Simulation summary

HSE06 gives N on O's site next to Sc on Hf's site in HfZrO4 in Pc (polar orthorhombic phase, Hf and Zr in alternate (001) planes, charge +3, spin 1/2, on the O site with 2 Hf and 1 Zr at a mean 2.11 Å, about C1 symmetry, nucleus: Hf with 6 O at 2.05 to 2.23 Å and 1 N at 2.30 Å, 2.3 Å from the atom with the most spin) (remark: the isotropic part lacks core polarization) a ¹⁷⁷Hf A-tensor eigenvalue of smallest magnitude of -6.91 MHz, an intermediate-magnitude principal value of the ¹⁷⁷Hf hyperfine tensor of -8.75 MHz and a ¹⁷⁷Hf HFC principal value A_ii (greatest in magnitude) of -9.81 MHz.

HSE06 gives the (Mg_Hf + N_O) complex in o-hafnia in Pca21 (charge +2, spin 1/2, on the O site with 3 Hf at a mean 2.10 Å, about C1 symmetry, nucleus: Hf with 7 O at 2.08 to 2.28 Å, 3.02 Å from the atom with the most spin) (remark: the electron may be partly the host's own; the isotropic part lacks core polarization) a ¹⁷⁷Hf A-tensor eigenvalue of smallest magnitude of 28.8 MHz, an intermediate-magnitude principal value of the ¹⁷⁷Hf hyperfine tensor of 28.9 MHz and a ¹⁷⁷Hf HFC principal value A_ii (greatest in magnitude) of 38.2 MHz.

HSE06 gives the (P_Si + V_Si) complex in zircon-type hafnium orthosilicate (charge 0, spin 1/2, about C1 symmetry, nucleus: Hf with 8 O at 1.94 to 2.39 Å, 4.29 Å from the atom with the most spin) (remark: the isotropic part lacks core polarization) a ¹⁷⁷Hf A-tensor eigenvalue of smallest magnitude of 5.43 MHz, an intermediate-magnitude principal value of the ¹⁷⁷Hf hyperfine tensor of 5.53 MHz and a ¹⁷⁷Hf HFC principal value A_ii (greatest in magnitude) of 7.29 MHz.